DFT results

AuCuAg₂F₆ in P1̄, no. 2; r2SCAN; maximum integrated spin magnetization within an atomic sphere 0.72 Bohr magnetons
Pt₄Mn in I4/m, no. 87; r2SCAN; maximum integrated spin magnetization within an atomic sphere 4.07 Bohr magnetons
EuSn3 in Pm-3m; r2SCAN; maximum integrated spin magnetization within an atomic sphere 6.83 Bohr magnetons
SrLaVO4 in Cc; r²SCAN+U; maximum integrated spin magnetization within an atomic sphere 1.42 Bohr magnetons; total energy of the lowest non-AM ordering minus that of the lowest AM ordering -19 meV per magnetic atom
Al₄PdFe₃ in P2/m, no. 10; r2SCAN; maximum integrated spin magnetization within an atomic sphere 2.28 Bohr magnetons
MnScInS3 in Pnma; r2SCAN; maximum integrated spin magnetization within an atomic sphere 4.10 Bohr magnetons; total energy of the lowest non-AM ordering minus that of the lowest AM ordering -57 meV per magnetic atom
ScHfCo in C2/m; r2SCAN; maximum integrated spin magnetization within an atomic sphere 0.93 Bohr magnetons
Ca2CrTaO6 in I4/m; r²SCAN+U; maximum integrated spin magnetization within an atomic sphere 2.37 Bohr magnetons
SnMn₄Ti in F4̄3m, no. 216; r2SCAN; maximum integrated spin magnetization within an atomic sphere 2.82 Bohr magnetons; total energy of the lowest non-AM ordering minus that of the lowest AM ordering -85 meV per magnetic atom
GdCmS₃ in Pnma, no. 62; r2SCAN; maximum integrated spin magnetization within an atomic sphere 6.97 Bohr magnetons; total energy of the lowest non-AM ordering minus that of the lowest AM ordering -1.6 meV per magnetic atom
PdMoTi₆ in I4/mmm, no. 139; r2SCAN; maximum integrated spin magnetization within an atomic sphere 0.87 Bohr magnetons
CuTiF₆ (copper(II) hexafluorotitanate) in P1̄, no. 2; r²SCAN+U; maximum integrated spin magnetization within an atomic sphere 0.83 Bohr magnetons